Simulation summary

Q: What does HSE06 hybrid DFT give for sulfur on the oxygen site in rhombohedral BaB2PbO6 (space group R-3, No. 148) (substituted fraction x = 1/24)?
A: The computed widest gap in the density of states around EF is 3.113 eV and the computed gap between the highest occupied and lowest unoccupied levels is 3.113 eV.

Task: estimate the SG4 result for the (100) orthorhombic Ga3Sr2 surface (space group Fdd2, No. 43) (t_film = 15.6 Å).
Answer: density of states N(E) averaged over approximately EF ± 0.2 eV 0.598 states/eV per atom

Q: What does HSE06+D3(BJ) give for tellurium on the selenium site in monoclinic Zr3HfS6Se2 (space group P2/m, No. 10) (with 12.5% tellurium)?
A: The computed widest gap in the density of states around EF is 0.812 eV and the computed gap between the highest occupied and lowest unoccupied levels is 0.812 eV.

Q: What does DFT (PBEsol) give for the (0001) rhombohedral W3Ti surface (space group R-3m, No. 166) (t_film = 3.7 Å)?
A: The work function φ is 3.71 eV.

Task: estimate the HSE06 hybrid DFT result for orthorhombic CuAg4 (space group Pmmm, No. 47).
Answer: density of states N(E) averaged over approximately EF ± 0.2 eV 0.221 states/eV per atom

Task: estimate the r2SCAN meta-GGA result for the (110) tetragonal ScLa4Mg3 surface (space group P4/mmm, No. 123) (t_film = 13.7 Å) (remark: doubtful: the cells may differ in a second way, such as a distortion that only some of them made, so their differences needn't come from the stated change).
Answer: work function φ 3.04 eV

Q: What does r2SCAN+SOC give for cubic Au7Ni (space group Fm-3m, No. 225) (remark: doubtful)?
A: The density of states N(E) averaged over approximately EF ± 0.4 eV is 0.477 states/eV per atom.

Q: What does r2SCAN+D4 give for the (100) surface of Mg2CdZn2Se5 (space group I-4m2) (4.1 Å film)?
A: The electron affinity is 3.28 eV.

Task: estimate the r2SCAN meta-GGA result for the (100) tetragonal SnInCu surface (space group P4/nmm, No. 129) (t_film = 4.5 Å).
Answer: work function φ 4.17 eV

Task: estimate the PET-OMat-S (machine-learned potential) result for MgMnCu2S4 (space group I-42m).
Answer: c44 19.68 GPa, Poisson's ratio νH in the Hill approximation 0.403, longitudinal sound velocity vl (polycrystalline) 4.883 km/s, polycrystalline shear wave velocity 1.971 km/s and θD from the mean sound velocity 247.8 K

Task: estimate the r2SCAN+D3(BJ)-ATM result for the (100) tetragonal AlZnPd2Sr surface (space group I-4m2, No. 119) (t_film = 6.3 Å).
Answer: computed energy gap 0.00 eV

Q: What does PET-MAD-S 1.6+D3(BJ) (machine-learned potential) give for triclinic Hg3Cd3Mg2Se2Te6 (space group P1, No. 1)?
A: The polycrystalline shear modulus in the Voigt-Reuss-Hill approximation is 11.94 GPa, the Hill-averaged Young's modulus is 32.66 GPa, the maximum zone-centre vibrational frequency of the computational cell is 279.0 cm-1, the enthalpy of mixing ΔH_mix from the Cm end members MgCd3SeTe3 and MgHg3SeTe3 is 0.796 meV atom⁻¹, the Poisson's ratio νH in the Hill approximation is 0.368 and the longitudinal sound velocity vl (polycrystalline) is 3.071 km/s.